DFT results

compound & space group & system & theory & remark & result \\
\hline
InGa2Te3 & Cm & sheet, 2 layers & rVV10 & - & average electron effective mass 0.20 mₑ \\
1T-palladium diselenide & - & (11$\bar{2}$0) surface, 9.4 Å thick film & DFT-HSE06 & - & D(E) averaged from about 0.2 eV below to about 0.2 eV above E$_F$ 0.104 states/eV per atom \\
BaIrPtO6 & P312 & - & SCAN & doubtful: the gap is so narrow that the bands may be crossed or inverted & theoretical electronic band gap 0.14 eV \\
Sr$_4$Sb$_2$O & I4mm & (100) surface, 12.3 Å thick film & DFT-PBEsol & - & theoretical electronic band gap 0.00 eV \\